molybdenum trioxide (MoO₃) in P2₁2₁2, orthorhombic, (010)-oriented surface, on: anion; r2SCAN; H adsorption energy at an anion site: -1.06 eV
ThPa3NbV4Si3O28 in P1, (100) surface, on: anion; r2SCAN; H adsorption energy at an anion site: -1.90 eV
Nd₈V₇SiO₃₂ in I222, orthorhombic, (120)-oriented surface, on: anion; r2SCAN; H adsorption energy at an anion site: -2.98 eV
Ba₆MnNb₄O₁₈ in R3̄m, rhombohedral, (0001)-oriented surface, on: anion; r2SCAN; H adsorption energy at an anion site: -1.14 eV
trititanium pentoxide (Ti₃O₅) in C2/m, monoclinic, (001)-oriented surface; r2SCAN+U; H adsorption energy at an anion site: 0.09 eV
Y₆CoV₅O₂₄ in F222, orthorhombic, (110)-oriented surface, on: anion; r2SCAN+U; H adsorption energy at an anion site: -2.47 eV
NiTi₁₁O₂₄ in Cmmm, orthorhombic, (100)-oriented surface, on: anion; r2SCAN+U; H adsorption energy at an anion site: -2.79 eV
PbCeGe2O8 in I-4, (001) surface, on: anion; r2SCAN; H adsorption energy at an anion site: -1.99 eV